Within r²SCAN, trigonal YCuSeS [P3m1] is found to have a shear modulus of 35 GPa and a Young's modulus of 90 GPa.
Within r2SCAN+rVV10, rhombohedral Ca₂ThN₂ [R3̄m] is found to have a shear modulus of 23 GPa and a Young's modulus of 62 GPa.
Within r²SCAN, the tetragonal Ni₁₅Zn₄As (101) surface [P4/mmm] is found to have a surface energy of 2.2 J/m2.
Within HSEsol, monoclinic MgAu₂HfS₄ [C2/c] is found to have an electronic permittivity of 6.60, a lowest optical vibration at Γ of 17 cm⁻¹ and a highest vibration at Γ, with the longitudinal shift of 441 cm⁻¹.
Within Boltzmann equation in the hybrid HSE06, with Te's mass set to 32.1, antifluorite dilithium telluride (temperature: 300, grain: 20, mass of: Te, mass: 32.1) is found to have a share of the lattice thermal conductivity that is tunnelling between modes at 300 K by the Boltzmann equation in HSE06, with one element's mass changed of 1.80 %, a share of the heat-carrying phonons' scattering that is by four-phonon collisions at 300 K by the Boltzmann equation in HSE06, with one element's mass changed of 9.4 %, a free path beyond which half of the heat is carried at 300 K by the Boltzmann equation in HSE06, with one element's mass changed of 27.5 nm, a lattice thermal conductivity along a at 300 K by the Boltzmann equation in HSE06, with one element's mass changed of 8.71 W/(m K), a lattice thermal conductivity along b at 300 K by the Boltzmann equation in HSE06, with one element's mass changed of 8.71 W/(m K) and a lattice thermal conductivity along c at 300 K by the Boltzmann equation in HSE06, with one element's mass changed of 8.71 W/(m K).
Within PBEsol, from the optical spectrum, cubic Li₁₆Cu₅Al₁₁ [F4̄3m] (wavelength: 633, thickness: 10) is found to have a plasma energy of the free electrons of 5.92 eV.
cubic Zn₄Be₃Si₃O₁₃ [P4̄3n] (temperature: 300) was studied in Boltzmann equation in r2SCAN, where its mean lattice thermal conductivity at 300 K by the Boltzmann equation in r2SCAN equals 18.93 W/(m K), its lattice thermal conductivity in its worst direction at 300 K by the Boltzmann equation in r2SCAN equals 18.93 W/(m K), its ratio of the best direction's lattice thermal conductivity to the worst's at 300 K by the Boltzmann equation in r2SCAN equals 1.00, its mean width of the phonons, as a share of their frequency, at 300 K by the Boltzmann equation in r2SCAN equals 1.10 % and its share of the lattice thermal conductivity that is tunnelling between modes at 300 K by the Boltzmann equation in r2SCAN equals 3.32 %.
Within r²SCAN, tetragonal SrNd₂B₁₅H₂ [I4/mmm] is found to have a contrast of the reflectance between polarisations at 633 nm of 7 points, a mean ε2 of the transitions between bands from 800 to 2500 nm of 14.1, a mean absorption of a small sphere in water from 700 to 1350 nm of 24.6 μm² per μm³ and a mean absorption of a small sphere in water from 400 to 700 nm of 8.8 μm² per μm³.
Within r2SCAN+U, double perovskite Ba2MnWO6 [Fm-3m] is found to have a bulk modulus of 135 GPa.
Within B3LYP, monoclinic Li₂AlBTe₄ [Pc] is found to have a static dielectric constant of 8.
hexagonal Mg₂Cu₃Zn [P6₃/mmc] was studied in r²SCAN, where its volume equals 14 Å³/atom.
monoclinic TaW₂O₇F₂ [C2] was studied in r²SCAN, where its volume equals 14 Å³/atom.
triclinic MgNiP₂O₇ [P1] was studied in r2SCAN+U, where its shear modulus equals 60 GPa and its Young's modulus equals 154 GPa.
Within r2SCAN+rVV10, Zn2BeSe3 [Cmc21] is found to have a density of 5.09 g/cm³, an energy above competing phases of 10 meV/atom and a cohesive energy of 3.42 eV/atom.
beta-cristobalite silicon(IV) oxide [I4̄2d] was studied in HSE06, where its calculated band gap equals 7.6 eV. In the lab, SiO2 (amorphous) shows a band gap of 8.9 eV (approximate).
Pb8Ti8O23 [Pm] was studied in r2SCAN+U, where its bulk modulus equals 63 GPa.